Calculated properties

## Si₅Se₇ [C2/m, monoclinic]
PET-OMat-S (machine-learned potential) results
remark: doubtful: it relaxed to a cell whose proportions differ from the given one's by over 8%
shear modulus (VRH average): 17.15 GPa
Young's modulus (Voigt–Reuss–Hill average): 40.48 GPa
polycrystalline Poisson's ratio ν (Hill average): 0.180
longitudinal wave speed c_L in a polycrystal: 3.281 km s⁻¹
v_t (polycrystal): 2.050 km s⁻¹
θ_D^el: 234.7 K

## copper molybdenum chloride Cu₂MoCl₆ [R3̄, rhombohedral]
rev-vdW-DF2 results
enthalpy of formation: -0.82 eV atom⁻¹

## Pt7Pd2 [P-62m]
DFT-HSE06 results
density of states N(E) averaged over approximately E_F ± 0.2 eV: 1.278 states/eV per atom
elastic stiffness c11: 272.7 GPa
elastic stiffness c12: 303.0 GPa
elastic stiffness c13: 151.8 GPa
elastic stiffness c33: 456.7 GPa
elastic stiffness c44: -13.85 GPa

## BaSrNH [P6₃mc, hexagonal]
DFT-r2SCAN results
enthalpy of formation: -0.57 eV atom⁻¹

## D019 MoIr₃, -1.5% biaxial strain in (0001), no Poisson relaxation
DFT-r2SCAN results
remark: doubtful: the average over energy may be far from the value at the Fermi level itself, and can even change the other way
density of states N(E) averaged over approximately E_F ± 0.2 eV: 0.549 states/eV per atom

## Na₂MgIBr₃ [Immm, orthorhombic], external pressure of 1.5 GPa
MGGAC results
threshold energy for strong absorption (10 per micrometer): 6.251 eV
R(589 nm): 7.007 %
refractive index at a wavelength of 589 nm: 1.720
optical extinction coefficient at a wavelength of 589 nm: 0.000
refractive index at a wavelength of 193 nm: 2.239
optical extinction coefficient at a wavelength of 193 nm: 0.189

## Pt₅Cu intermetallic [Cmmm, orthorhombic]
SevenNet-l3i5 (machine-learned potential) results
enthalpy of formation: -0.06 eV atom⁻¹

## Al₆PSb₅ [Pmmm, orthorhombic], external pressure of 3 GPa
DFT-r2SCAN results
density of states N(E) averaged over approximately E_F ± 0.4 eV: 0.436 states/eV per atom

## CdSc₂SiO₆ [R3, rhombohedral], at the lattice parameters of CdIn₂SiO₆
DFT-HSE06 results
theoretical direct gap E_g,dir: 5.185 eV

## GaBr2I [C2/m], at 4 GPa
DFT-r2SCAN results
remark: doubtful
electron band mass: 1.33 m0

## zinc cadmium tin oxide ZnCd₂Sn₃O₆ [P4mm, tetragonal], external pressure of 6 GPa
PBE0 results
theoretical bandgap: 1.84 eV

## ordered In₀.₆Al₀.₄P₀.₈As₀.₂ [Imm2, orthorhombic]
B3PW91 results
theoretical bandgap: 2.28 eV